First-principles data

- F₆KP [R-3, #148], O-on-F substitution (O_F), 16.7% O-doped: r2SCAN net spin magnetization integrated over the cell 1 μ_B, largest atomic spin magnetic moment 0.747 μ_B
- MnPdNiGa [I-4m2], (100) surface, 3.8 Å film: PBEsol (remark: doubtful) E_vac − EF 4.41 eV
- C₂HfTaV [R3m, #160], Si-on-C substitution (Si_C) (next to 3 Ta and 3 V), 1-in-14 replacement: r2SCAN ΔE_sub 3.11 eV
- ScZn₆Zr₂ [P6/mmm, #191]: HSE06 electronic density of states near the Fermi level (within about 0.2 eV) 0.463 states/eV per atom
- GaLu₂Ni [P4/mmm, #123]: r2SCAN calculated band gap Eg 0.00 eV
- C₂UW [Pnma, #62], Re-on-W substitution (Re_W), 25% Re-doped: PBEsol electronic density of states near the Fermi level (within about 0.4 eV) 0.977 states/eV per atom
- zinc-blende ZnS [F-43m], Co substituting for Zn, 25% Co: PBEsol calculated energy of the lowest unoccupied state relative to the highest occupied state 0.184 eV
- Co₃Fe₂, slab model of the (0001) surface, ~10 Å thick ({111} of the parent cubic lattice): PBEsol+SOC (remark: not the ground state) total magnetic moment per atom 1.91 μB per atom
- Mo₆NbTi [P4/mmm, #123], Mn-on-Mo substitution (Mn_Mo) (site 2 of 3), 1-in-24 replacement: HSE06 electronic density of states near the Fermi level (within about 0.4 eV) 0.522 states/eV per atom
- GeSc₂(100) [P4/nmm, #129], 10.1 Å thick layer: LDA E_vac − EF 3.29 eV
- Cu3SbTe4 [I-42m], (100) surface, 15.1 Å film: SOGGA electronic density of states near the Fermi level (within about 0.2 eV) 0.537 states/eV per atom
- Hf₄PSi [P4/mcc, #124]: rev-vdW-DF2 electronic density of states near the Fermi level (within about 0.4 eV) 0.393 states/eV per atom